Calculated properties

C8H10CdK2N2 [#15], valence-band holes
functional: HSE06 + spin-orbit coupling
maximum S²σ/τ at 300 K: 6.6 ×10¹⁰ W/(m K² s)
maximum S²σ/τ at 600 K: 9.3 ×10¹⁰ W/(m K² s)
maximum S²σ/τ at 900 K: 11 ×10¹⁰ W/(m K² s)

orthorhombic SeSn [#62], valence-band holes
functional: r2SCAN + spin-orbit coupling
remark: The undoped crystal's own electrons and holes change the coefficient by 10 μV/K or more up to 10¹⁸ per cm³ at 900 K, and the second set's often at heavier doping and lower temperature too. Those values hang on the gap, and on giving electrons and holes the same relaxation time. r2SCAN usually makes a gap too narrow. HSE06 gives these bands a gap of 1.01 eV
maximum S²σ/τ at 300 K: 11 ×10¹⁰ W/(m K² s)
maximum S²σ/τ at 600 K: 28 ×10¹⁰ W/(m K² s)
maximum S²σ/τ at 900 K: 44 ×10¹⁰ W/(m K² s)